First-principles data

DFT-PBEsol predicts that LiNiO2 (lithium nickel dioxide) [C2/m, monoclinic] (under biaxial strain of +1.5% in the (100) plane) (remark: doubtful) has a unit-cell parameter a of 5.091 Å, an avg. NN distance rNN of 1.947 Å, a minimum first-shell coordination distance d_min of Ni of 1.898 Å, a maximum first-shell bond length around nickel of 2.093 Å and an out-of-plane strain normal to (100) of -1.044 %.
DFT (LDA) predicts that zinc-blende BP [F-43m] has a calculated electronic band gap of 1.14 eV. In experiments on BP (F-43m), the band gap is 2.0 eV (zinc blende).
WC gives a free-standing 2D crystal of PtZrTiS6 (biaxially strained in plane by +1.5%) a calculated minimum direct band gap of 1.264 eV.
PBE+D3(BJ) predicts that ZrSnS3Se [P3m1, trigonal] (constrained to the VSnS3Se lattice) has an avg. NN distance rNN of 2.545 Å and an average distance from the Zr site to its 6 nearest neighbors of 2.581 Å.
DFT-r2SCAN predicts that PdNi3Si4 [Pm, monoclinic] has a density of states within about 0.2 eV of the Fermi energy of 0.243 states/eV per atom.
DFT-PBE predicts that Sc2Nb2AuAg [P1, triclinic] (P1 ordering) has a ρ of 8.224 g/cc, an avg. NN distance rNN of 2.851 Å, a unit-cell parameter a of 6.228 Å, a unit-cell edge length b of 6.435 Å and a unit cell dimension c of 6.947 Å.
PET-OMAD-S (machine-learned potential) gives Nb5CN4 [R-3m] a bulk elastic modulus of 295 GPa.
GFN1-xTB (tight binding) predicts that Pb7Bi4Se13 [C2/m, monoclinic] (+1% strain along [100], no Poisson relaxation) has a strain energy per atom of 0.809 meV atom⁻¹ and an applied uniaxial stress (σ > 0 for tension) of 0.989 GPa.